{"compound": "CsLi6Ti12B32", "space_group": "P6/mmm", "method": "DFT-r2SCAN", "bulk modulus B_0 [GPa]": 91}
{"compound": "CeTe₂O₆", "space_group": "#14", "method": "DFT-r2SCAN", "bulk modulus B_0 [GPa]": 34}
{"compound": "UScS₃", "space_group": "#63", "method": "DFT-r2SCAN", "bulk modulus B_0 [GPa]": 84}
{"compound": "CaNiSn", "space_group": "Pnma", "method": "DFT-r2SCAN", "bulk modulus B_0 [GPa]": 72}
{"compound": "Y11GaW12O48", "space_group": "P1", "method": "r2SCAN+U", "bulk modulus B_0 [GPa]": 143}
{"compound": "LaSr₁₂Ba₄AsS₁₆", "space_group": "#2", "method": "r2SCAN+rVV10", "bulk modulus B_0 [GPa]": 52}
{"compound": "Cr₈PdPb₇O₃₂", "space_group": "#1", "method": "DFT-r2SCAN", "bulk modulus B_0 [GPa]": 40}
{"compound": "HgGeTeO6", "space_group": "P312", "method": "r2SCAN+rVV10", "bulk modulus B_0 [GPa]": 138}
{"compound": "SnHfO₄", "space_group": "#51", "method": "DFT-r2SCAN", "bulk modulus B_0 [GPa]": 216}
{"compound": "InNb₄Na", "space_group": "#129", "method": "r2SCAN+rVV10", "bulk modulus B_0 [GPa]": 58}
{"compound": "IrSr₄O₆", "space_group": "#167", "method": "DFT-r2SCAN", "bulk modulus B_0 [GPa]": 106}
{"compound": "FeTcTi₂", "space_group": "#123", "method": "DFT-r2SCAN", "bulk modulus B_0 [GPa]": 155}
{"compound": "La5YO8(NO3)2", "space_group": "P-1", "method": "DFT-r2SCAN", "bulk modulus B_0 [GPa]": 56}
{"compound": "Pd₉Co₄Fe₃Mn₂", "space_group": "#123", "method": "DFT-r2SCAN", "bulk modulus B_0 [GPa]": 178}
{"compound": "Al₂HgLi₂S₅", "space_group": "#5", "method": "DFT-r2SCAN", "bulk modulus B_0 [GPa]": 51}
{"compound": "Ag3F2", "space_group": "P63/mmc", "method": "r2SCAN+rVV10", "bulk modulus B_0 [GPa]": 97}
{"compound": "GaIrFeTi", "space_group": "#216", "method": "r2SCAN+rVV10", "bulk modulus B_0 [GPa]": 208}
{"compound": "YAg6F12", "space_group": "R-3", "method": "DFT-r2SCAN", "bulk modulus B_0 [GPa]": 61}
{"compound": "BaCu2GeSe4", "space_group": "P3121", "method": "DFT-r2SCAN", "bulk modulus B_0 [GPa]": 51}
{"compound": "SnCa₄O₂", "space_group": "#62", "method": "DFT-r2SCAN", "bulk modulus B_0 [GPa]": 41}
{"compound": "Ir₈Rh", "space_group": "#139", "method": "DFT-r2SCAN", "bulk modulus B_0 [GPa]": 369}
{"compound": "InAg₅La", "space_group": "#62", "method": "DFT-r2SCAN", "bulk modulus B_0 [GPa]": 84}
{"compound": "Tl₄BrCl₃", "space_group": "#229", "method": "r2SCAN+rVV10", "bulk modulus B_0 [GPa]": 31}
{"compound": "In₂Cd₂₉Se₂₄S₈", "space_group": "#111", "method": "r2SCAN+rVV10", "bulk modulus B_0 [GPa]": 47}
{"compound": "HfGe₂N₄", "space_group": "#164", "method": "DFT-r2SCAN", "bulk modulus B_0 [GPa]": 100}
{"compound": "AlZnPt₂", "space_group": "#123", "method": "r2SCAN+rVV10", "bulk modulus B_0 [GPa]": 212}
{"compound": "Mo₄V₂Ti₁₀N₁₅", "space_group": "#139", "method": "DFT-r2SCAN", "bulk modulus B_0 [GPa]": 302}
{"compound": "Ag₃Pd₂", "space_group": "#71", "method": "r2SCAN+rVV10", "bulk modulus B_0 [GPa]": 143}
{"compound": "Ga₁₁Os₂₅Hf₁₉", "space_group": "#79", "method": "DFT-r2SCAN", "bulk modulus B_0 [GPa]": 231}
{"compound": "Al₁₆Fe₇Ti₆", "space_group": "#225", "method": "DFT-r2SCAN", "bulk modulus B_0 [GPa]": 122}
{"compound": "Hf₉N₁₀", "space_group": "#2", "method": "DFT-r2SCAN", "bulk modulus B_0 [GPa]": 257}
{"compound": "Al₃Hf₁₁B₁₆", "space_group": "#187", "method": "DFT-r2SCAN", "bulk modulus B_0 [GPa]": 200}